First-principles data

With r2SCAN, we obtain for NiTa8Se8 (Pnma, no. 62) a nearest-neighbour bond length d(Ni–Ta) of 2.47 angstrom and a nearest-neighbour bond length d(Ta–Se) of 2.58 angstrom.
With r2SCAN+rVV10, we obtain for Ba5Bi2Sb (Pbam, no. 55) a nearest-neighbour bond length d(Ba–Sb) of 3.37 angstrom and a nearest-neighbour bond length d(Ba–Bi) of 3.65 angstrom.
With r2SCAN+rVV10, we obtain for Na4HgBi2 (R-3m, no. 166) a nearest-neighbour bond length d(Hg–Bi) of 2.74 angstrom and a nearest-neighbour bond length d(Na–Bi) of 3.23 angstrom.
Calculations on Ca3Pd2Au (Cmmm) with r2SCAN yield a nearest-neighbour bond length d(Ca–Pd) of 3.02 angstrom and a nearest-neighbour bond length d(Ca–Au) of 3.07 angstrom.
With r2SCAN, we obtain for LaMg2InSn (Cmcm) a NN Mg–Mg separation of 2.94 angstrom, a nearest-neighbour bond length d(Mg–Sn) of 2.98 angstrom, a nearest-neighbour bond length d(In–Sn) of 3.07 angstrom and a nearest-neighbour bond length d(La–Sn) of 3.20 angstrom.
With r2SCAN, we obtain for AgSn(SO4)2 (R-3, no. 148) a nearest-neighbour bond length d(S–O) of 1.45 angstrom, a nearest-neighbour bond length d(Sn–O) of 2.25 angstrom and a nearest-neighbour bond length d(Ag–O) of 2.86 angstrom.
With r2SCAN, we obtain for Sr2Au7Bi (P-4m2) a NN Au–Au separation of 2.64 angstrom, a nearest-neighbour bond length d(Au–Bi) of 2.93 angstrom and a nearest-neighbour bond length d(Sr–Au) of 3.28 angstrom.
With r2SCAN, we obtain for TmPtGa (Pnma, no. 62) a nearest-neighbour bond length d(Pt–Ga) of 2.57 angstrom and a nearest-neighbour bond length d(Tm–Pt) of 2.86 angstrom.
Calculations on Cs2LiAlAs2 (Ibam, no. 72) with r2SCAN+rVV10 yield a nearest-neighbour bond length d(Al–As) of 2.52 angstrom, a nearest-neighbour bond length d(Li–As) of 2.75 angstrom and a nearest-neighbour bond length d(Cs–As) of 3.57 angstrom.
With r2SCAN, we obtain for Mn2Au8Zn (C2/m, no. 12) a nearest-neighbour bond length d(Mn–Au) of 2.78 angstrom and a nearest-neighbour bond length d(Au–Zn) of 2.80 angstrom.
With r2SCAN, we obtain for V3Mo3Ru (P2_1/m, no. 11) a nearest-neighbour bond length d(V–Ru) of 2.59 angstrom, a nearest-neighbour bond length d(V–Mo) of 2.61 angstrom and a nearest-neighbour bond length d(Mo–Ru) of 2.62 angstrom.
With r2SCAN, we obtain for VW2B4 (Immm, no. 71) a NN B–B separation of 1.72 angstrom, a nearest-neighbour bond length d(W–B) of 2.29 angstrom and a nearest-neighbour bond length d(V–B) of 2.34 angstrom.
With r2SCAN, we obtain for Na2NpO2F4 (C2/m, no. 12) a nearest-neighbour bond length d(Np–O) of 1.79 angstrom, a nearest-neighbour bond length d(Np–F) of 2.20 angstrom and a nearest-neighbour bond length d(Na–O) of 2.35 angstrom.
With r2SCAN+rVV10, we obtain for Cs3NaCe3Te8 (R-3m) a nearest-neighbour bond length d(Ce–Te) of 3.06 angstrom, a nearest-neighbour bond length d(Na–Te) of 3.26 angstrom and a nearest-neighbour bond length d(Cs–Te) of 3.77 angstrom.
With r2SCAN, we obtain for K2Pd(SO4)2 (P-1, no. 2) a nearest-neighbour bond length d(S–O) of 1.45 angstrom, a nearest-neighbour bond length d(Pd–O) of 2.02 angstrom and a nearest-neighbour bond length d(K–O) of 2.69 angstrom.
With r2SCAN, we obtain for Ta2Ru3In (P4/mmm) a nearest-neighbour bond length d(Ta–Ru) of 2.68 angstrom and a nearest-neighbour bond length d(Ru–In) of 2.83 angstrom.
With r2SCAN, we obtain for CuAu7Al2 (I4/mmm, no. 139) a nearest-neighbour bond length d(Au–Al) of 2.59 angstrom, a NN Au–Au separation of 2.83 angstrom and a nearest-neighbour bond length d(Cu–Au) of 2.83 angstrom.
With r2SCAN+U, we obtain for Cs2U2O5F2 (C2/m) a nearest-neighbour bond length d(U–O) of 1.90 angstrom, a nearest-neighbour bond length d(U–F) of 2.18 angstrom and a nearest-neighbour bond length d(Cs–O) of 2.91 angstrom.
With r2SCAN+rVV10, we obtain for Be2Br3Cl (Cm, no. 8) a nearest-neighbour bond length d(Be–Cl) of 2.03 angstrom and a nearest-neighbour bond length d(Be–Br) of 2.19 angstrom.
Calculations on K3Br2F (Pnma, no. 62) with r2SCAN+rVV10 yield a nearest-neighbour bond length d(K–F) of 2.45 angstrom and a nearest-neighbour bond length d(K–Br) of 3.28 angstrom.
Calculations on K8AlSb4 (Fd-3m, no. 227) with r2SCAN+rVV10 yield a nearest-neighbour bond length d(Al–Sb) of 2.79 angstrom, a nearest-neighbour bond length d(K–Al) of 3.48 angstrom and a nearest-neighbour bond length d(K–Sb) of 3.60 angstrom.
Calculations on Sc2Pt4GaSn (Amm2) with r2SCAN yield a nearest-neighbour bond length d(Pt–Ga) of 2.60 angstrom, a nearest-neighbour bond length d(Pt–Sn) of 2.65 angstrom and a nearest-neighbour bond length d(Sc–Pt) of 2.82 angstrom.
With r2SCAN, we obtain for CaLaAuGe (F-43m, no. 216) a nearest-neighbour bond length d(Ca–Au) of 3.21 angstrom, a nearest-neighbour bond length d(Ca–Ge) of 3.21 angstrom and a nearest-neighbour bond length d(La–Au) of 3.21 angstrom.
Calculations on Sr2Au4Zn3Si (P-4m2, no. 115) with r2SCAN yield a nearest-neighbour bond length d(Au–Si) of 2.57 angstrom, a nearest-neighbour bond length d(Au–Zn) of 2.57 angstrom and a nearest-neighbour bond length d(Sr–Zn) of 3.39 angstrom.
With r2SCAN, we obtain for CaYNi4P4 (P4/mmm) a nearest-neighbour bond length d(Ni–P) of 2.26 angstrom, a nearest-neighbour bond length d(Y–P) of 2.97 angstrom and a nearest-neighbour bond length d(Ca–P) of 2.98 angstrom.
Calculations on Y3Pt4Al4 (Immm, no. 71) with r2SCAN yield a nearest-neighbour bond length d(Pt–Al) of 2.56 angstrom and a nearest-neighbour bond length d(Y–Pt) of 2.95 angstrom.
Calculations on C16H14N4O5 (P-1, no. 2) with r2SCAN+rVV10 yield a nearest-neighbour bond length d(H–O) of 0.99 angstrom, a nearest-neighbour bond length d(H–N) of 1.02 angstrom, a nearest-neighbour bond length d(C–H) of 1.08 angstrom, a nearest-neighbour bond length d(C–O) of 1.22 angstrom, a nearest-neighbour bond length d(C–N) of 1.32 angstrom and a NN C–C separation of 1.38 angstrom.
With r2SCAN, we obtain for MgHf5Zn6 (Immm, no. 71) a nearest-neighbour bond length d(Hf–Zn) of 2.79 angstrom and a nearest-neighbour bond length d(Mg–Zn) of 2.79 angstrom.
With r2SCAN, we obtain for Sc4RhPd2Ag (R-3m) a nearest-neighbour bond length d(Sc–Rh) of 2.76 angstrom, a nearest-neighbour bond length d(Sc–Pd) of 2.77 angstrom and a nearest-neighbour bond length d(Sc–Ag) of 2.90 angstrom.
Calculations on InGaBr3 (P2_1/c, no. 14) with r2SCAN+rVV10 yield a nearest-neighbour bond length d(Ga–Br) of 2.38 angstrom, a NN Ga–Ga separation of 2.38 angstrom and a nearest-neighbour bond length d(In–Br) of 3.20 angstrom.
With r2SCAN+U+rVV10, we obtain for K3Na3VCl8 (R-3m, no. 166) a nearest-neighbour bond length d(V–Cl) of 2.54 angstrom, a nearest-neighbour bond length d(Na–Cl) of 2.79 angstrom and a nearest-neighbour bond length d(K–Cl) of 3.05 angstrom.
With r2SCAN, we obtain for MgNiCu2 (P4/mmm, no. 123) a NN Cu–Cu separation of 2.58 angstrom and a nearest-neighbour bond length d(Mg–Ni) of 2.58 angstrom.